Calculated properties

compound; case; theory; remark; result
hydroxylated α-cristobalite SiO₂(101) (4.9 single silanols/nm²); reaction O-H* + Hf(MeCp)2Me(OMe) → O-Hf(MeCp)2Me* + MeOH (Hf(MeCp)2Me(OMe) = methoxo(methyl)bis(methylcyclopentadienyl)hafnium), 1.63 nm² cell, gas at 10 Pa; transition-state theory on rev-vdW-DF2//r2SCAN+rVV10; not checked against measurements; "Arrhenius activation energy of the gaseous product's desorption step, 250 °C 0.56 eV; common logarithm of k_des in s⁻¹ for the volatile product at 250 °C 10.8"
amorphous HfO₂ with 6.7 OH/nm²; "reaction O-H* + Hf(OiPr)4 → O-Hf(OiPr)3* + iPrOH (Hf(OiPr)4 = tetraisopropoxohafnium) at a full inhibitor layer of bis(dimethylamino)dimethylsilane (bound by SiMe2(NMe2)2 + H* → SiC4H12N* + C2H7N; 1.7 per nm²), 1.19 nm² cell, gas at 10 Pa"; transition-state theory on optB88-vdW//r2SCAN+rVV10; "not checked against measurements; a surface atom is drawn up, over an unknown barrier; one patch of a glass that a learned potential made; with estimated vibrations"; "Arrhenius activation energy of the gaseous product's desorption step, 250 °C 0.71 eV; common logarithm of k_des in s⁻¹ for the volatile product at 250 °C 10.5"
a-MoO₃ with 4.1 OH/nm² (Mo native oxide model); "reaction O-H* + Hf(NMe2)4 → O-Hf(NMe2)3* + HNMe2 (Hf(NMe2)4 = tetrakis(dimethylamido)hafnium) at a full inhibitor layer of bis(dimethylamino)dimethylsilane (bound by SiMe2(NMe2)2 + H* → SiC4H12N* + C2H7N; 2.0 per nm²), less one molecule per cell,, 1.46 nm² cell, gas at 10 Pa"; transition-state theory on r2SCAN+rVV10; "not checked against measurements; its electronic state is in doubt; one patch of a glass that a learned potential made; with estimated vibrations"; "Arrhenius activation energy of the gaseous product's desorption step, 250 °C 1.03 eV; lg(A/s⁻¹), desorption of the gaseous product, T = 250 °C 18.8; common logarithm of k_des in s⁻¹ for the volatile product at 250 °C 8.9"
bare Cu(111); "reaction [C3H7O]* + Hf(NMe2)4 → NMe2* + [C3H7O]Hf(NMe2)3 (Hf(NMe2)4 = tetrakis(dimethylamido)hafnium) at a full inhibitor layer of isopropanol (bound by iPrOH → C3H7O* + ½ H2; 3.4 per nm²), less one molecule per cell,, 1.48 nm² cell, gas at 10 Pa"; transition-state theory on optB88-vdW//r2SCAN+rVV10; "not checked against measurements; with estimated vibrations"; "Arrhenius activation energy of the gaseous product's desorption step, 250 °C 1.20 eV; common logarithm of k_des in s⁻¹ for the volatile product at 250 °C 9.9"
wurtzite CoO(0001) with 5.7 bridging OH per nm² (a model of cobalt's native oxide), carrying the product of Ru(EtCp)2 → C14H17Ru* + H* (by C-H scission, and then H2O leaves to the gas, taking the surface's OH with it); reaction Ru(EtCp)(C7H8)* + H2 → RuH(C7H8)* + EtCpH, 1.40 nm² cell, gas at 10 Pa; transition-state theory on r2SCAN+rVV10; "not checked against measurements; other bonds change too; the precursor's own reaction is doubtful"; "Arrhenius activation energy of the gaseous product's desorption step, 250 °C 1.02 eV; lg(A/s⁻¹), desorption of the gaseous product, T = 250 °C 17.6; common logarithm of k_des in s⁻¹ for the volatile product at 250 °C 7.7"
silicon (100)-(2×1) surface in which every dimer carries one NH₂ group and one hydrogen atom (NH₂ always on the same side of the row); reaction N-H* + MoO2Cl2 → N-MoO2Cl* + HCl, 1.18 nm² cell, gas at 10 Pa; transition-state theory on optB88-vdW//r2SCAN+rVV10; "not checked against measurements; the adsorbed by-product has given its proton to another atom"; "Arrhenius activation energy of the gaseous product's desorption step, 250 °C 0.74 eV; common logarithm of k_des in s⁻¹ for the volatile product at 250 °C 9.4"
amorphous Al₂O₃ with 7.2 OH/nm²; reaction O-H* + Ru(acac)2(CO)2 → O-Ru(acac)(CO)2* + Hacac (Ru(acac)2(CO)2 = bis(acetylacetonato)dicarbonylruthenium), 2.22 nm² cell, gas at 10 Pa; transition-state theory on r2SCAN+rVV10; "not checked against measurements; one patch of a glass that a learned potential made; the slab has a lower form"; "Arrhenius activation energy of the gaseous product's desorption step, 250 °C 1.48 eV; lg(A/s⁻¹), desorption of the gaseous product, T = 250 °C 18.9; common logarithm of k_des in s⁻¹ for the volatile product at 250 °C 4.7"